According to PBEsol, In3Ga2AlAs6 [P-4m2] (+3.6% uniaxial strain along [100], other dimensions held) has an E_strained − E_unstrained of 10.29 meV/atom and a uniaxial stress (+ tensile, − compressive) of 3.598 GPa. At the PET-OMAD-S+D3(BJ) (machine-learned potential) level, As1 K2 Sb1 Sn2 [#156] (ε_[1-100] = +1%, uniaxial) shows an E_strained − E_unstrained of 0.347 meV/atom and a uniaxial stress (+ tensile, − compressive) of 0.364 GPa. At the SevenNet-0 (machine-learned potential) level, Co9 Fe1 Mn1 Pt1 [#156] ((0001) biaxial strain, ε = -1%) shows an E_strained − E_unstrained of 2.200 meV/atom and an average of the two in-plane principal stresses (tension taken as positive) of -3.131 GPa. According to PET-MAD-S 1.6 (machine-learned potential), Pb3ZrTi2O9 [Pmm2] (+2% biaxial strain in the (001) plane) has an E_strained − E_unstrained of 6.606 meV/atom and an average of the two in-plane principal stresses (tension taken as positive) of 4.010 GPa. According to PW91, α-CsCl [#221] ((111) biaxial strain, ε = +1%) has an E_strained − E_unstrained of 0.132 meV/atom and an average of the two in-plane principal stresses (tension taken as positive) of 0.217 GPa. According to PBEsol, Al2PAs [R3m] (+1% biaxial strain in the (0001) plane) has an E_strained − E_unstrained of 2.223 meV/atom and an average of the two in-plane principal stresses (tension taken as positive) of 1.671 GPa. According to PBE, Cu5Zn8 [I-43m] (-0.5% biaxial strain in the (001) plane) has an E_strained − E_unstrained of 0.476 meV/atom and an average of the two in-plane principal stresses (tension taken as positive) of -1.004 GPa. According to PET-OMat-S (machine-learned potential), In1 Mo4 Se8 [#216] (uniaxially strained by +3% along [110], zero transverse strain) has an E_strained − E_unstrained of 6.160 meV/atom and a uniaxial stress (+ tensile, − compressive) of 3.005 GPa. At the r2SCAN level, a sheet of C (-2.4% biaxial strain in its plane) shows an E_strained − E_unstrained of 43.39 meV/atom and a mean normal membrane stress (tension positive) of -11.58 N/m. At the LDA level, CdSiSeTe2 [R3m] (-3.6% biaxial strain in the (0001) plane, other dimensions held) shows an E_strained − E_unstrained of 27.27 meV/atom and an average of the two in-plane principal stresses (tension taken as positive) of -5.313 GPa. According to LDA, orthorhombic NiSi [#62] ((001) biaxial strain, ε = +0.8%) has an E_strained − E_unstrained of 1.530 meV/atom and an average of the two in-plane principal stresses (tension taken as positive) of 2.572 GPa. At the PET-OMat-S (machine-learned potential) level, MoB2 [P63/mmc] (+4.5% biaxial strain in the (11-20) plane) shows an E_strained − E_unstrained of 72.35 meV/atom and an average of the two in-plane principal stresses (tension taken as positive) of 25.27 GPa. According to PBE, S2 W1 Zr1 [#25] (ε_[010] = -3%, uniaxial) (remark: doubtful) has an E_strained − E_unstrained of 11.48 meV/atom. At the MACE-MPA-0 (machine-learned potential) level, a sheet of Ge1 S1 (both in-plane lattice constants changed by -1%) shows an E_strained − E_unstrained of 1.312 meV/atom and a mean normal membrane stress (tension positive) of -0.545 N/m. At the MACE-MPA-0 (machine-learned potential) level, Co6 Ge5 Si1 Zr1 [#183] ((0001) biaxial strain, ε = +1.5%) shows an E_strained − E_unstrained of 6.431 meV/atom and an average of the two in-plane principal stresses (tension taken as positive) of 5.062 GPa. According to MACE-MPA-0 (machine-learned potential), B1 Ga2 P3 [#44] ((001) biaxial strain, ε = +1.5%) has an E_strained − E_unstrained of 2.913 meV/atom and an average of the two in-plane principal stresses (tension taken as positive) of 1.751 GPa. At the LDA level, a sheet of Br2 Cu1 Li1 (in-plane uniaxial ε = +0.5%, ⊥ shortest lattice translation) shows an E_strained − E_unstrained of -0.011 meV/atom and a 2D uniaxial stress σ (positive in tension) of 0.107 N/m. At the rev-vdW-DF2 level, Sn2OH2 [C2/m] (-1.5% biaxial strain in the (010) plane) shows an E_strained − E_unstrained of 1.858 meV/atom and an average of the two in-plane principal stresses (tension taken as positive) of -0.961 GPa. At the PET-OMat-S (machine-learned potential) level, AgFeO2 [R-3m] (+4.5% uniaxial strain along [1-100], other dimensions held) shows an E_strained − E_unstrained of 3.961 meV/atom and a uniaxial stress (+ tensile, − compressive) of -0.946 GPa. At the SevenNet-0 (machine-learned potential) level, Hf1 N3 Zr2 [#164] (under biaxial strain of +2% in the (0001) plane, other dimensions fixed) shows an E_strained − E_unstrained of 16.95 meV/atom and an average of the two in-plane principal stresses (tension taken as positive) of 10.78 GPa. According to MACE-MPA-0 (machine-learned potential), Zr2CN [C2/m] (-2.4% uniaxial strain along [010], other dimensions held) has an E_strained − E_unstrained of 10.29 meV/atom and a uniaxial stress (+ tensile, − compressive) of -10.89 GPa. According to MACE-MPA-0 (machine-learned potential), Cu2CdSnO4 [P-3m1] (+0.5% biaxial strain in the (10-10) plane) has an E_strained − E_unstrained of 0.440 meV/atom and an average of the two in-plane principal stresses (tension taken as positive) of 0.936 GPa. At the PBE level, Al1 As1 Ga1 Sb1 [#160] ((0001) biaxial strain, ε = -1.5%) (remark: doubtful: it includes the strain energy of another functional's geometry) shows an E_strained − E_unstrained of 13.49 meV/atom. At the rigid-ion Morse (force field) level, Mg1 O5 Zr2 [#63] ((001) biaxial strain, ε = +1.5%) shows an E_strained − E_unstrained of 7.470 meV/atom and an average of the two in-plane principal stresses (tension taken as positive) of 5.594 GPa. At the MACE-MPA-0 (machine-learned potential) level, ScAl2GaO6 [R3] (+2.25% shear strain between [1-100] and [0001]) shows an E_strained − E_unstrained of 1.392 meV/atom and a τ of 2.018 GPa. At the r2SCAN level, Sr2ScNbO6 [I4/m] (+3% uniaxial strain along [100], other dimensions held) shows an E_strained − E_unstrained of 8.867 meV/atom and a uniaxial stress (+ tensile, − compressive) of 7.432 GPa. According to PET-OMAD-S+D3(BJ) (machine-learned potential), Al1 As5 In4 [#160] (shear strain of +1.5% between the [0001] and [1-100] directions) has an E_strained − E_unstrained of 0.433 meV/atom and a τ of 0.343 GPa. According to PBEsol, β-MnB ((001) biaxial strain, ε = +3%) (remark: doubtful) has an E_strained − E_unstrained of 24.61 meV/atom. According to SevenNet-0 (machine-learned potential), Si-XII ((0001) biaxial strain, ε = -0.5%) has an E_strained − E_unstrained of 0.145 meV/atom and an average of the two in-plane principal stresses (tension taken as positive) of -0.265 GPa. At the HSE06 level, As4 Mg2 Si1 Sn1 [#82] (under biaxial strain of -3% in the (110) plane, other dimensions fixed) (remark: doubtful: it includes the strain energy of another functional's geometry) shows an E_strained − E_unstrained of 19.87 meV/atom. At the PET-OMat-S (machine-learned potential) level, CaCdSn2 [P4/mmm] (+1.2% biaxial strain in the (001) plane) shows an E_strained − E_unstrained of 1.793 meV/atom and an average of the two in-plane principal stresses (tension taken as positive) of 0.844 GPa. At the SevenNet-0 (machine-learned potential) level, Al1 In3 Sb4 [#25] ((100) biaxial strain, ε = +0.75%) shows an E_strained − E_unstrained of 0.679 meV/atom and an average of the two in-plane principal stresses (tension taken as positive) of 0.417 GPa.